Sm4(HO2)(SeO3)4(OH)3·4H2O [P1], (001) surface / r2SCAN+rVV10 / surface energy 0.29 J m-2